{"formula": "Si", "case": "substitutional S atom (S_Si), charge +1, spin 1/2, about C3v symmetry, nucleus: Si with 4 Si at 2.35 to 2.37 Å, 3.77 Å from the atom with the most spin, mean of 6 alike", "xc": "DFT-HSE06", "net spin on the atom (in its Voronoi cell) [electrons]": 0.010, "net s spin on the atom (in its PAW sphere) [electrons]": 0.001, "net p spin on the atom (in its PAW sphere) [electrons]": 0.001, "net d spin on the atom (in its PAW sphere) [electrons]": 0.001}
{"formula": "4H-SiC", "sg": "P6₃mc", "case": "Y incorporated on the Si sublattice (Y_Si), 4H polytype, charge 0, spin 1/2, on the quasi-cubic site of Si, about Cs symmetry, nucleus: Si with 4 C at 1.86 to 1.91 Å, 1.88 Å from the atom with the most spin, mean of 3 alike", "xc": "DD-PBE0 on HSE06 geometries", "net spin on the atom (in its Voronoi cell) [electrons]": 0.002}